Simulation summary

Mg2Sb4Te5 (R-3m, No. 166); PBE; calculated band gap 0.00 eV
NaPS3 (P21); HSE06; calculated band gap 3.92 eV
Nb2LaO6 (Cmmm, No. 65); r2SCAN; calculated band gap 0.00 eV
TiHfCa2O6 (P21/c, No. 14); HSE06; calculated band gap 4.64 eV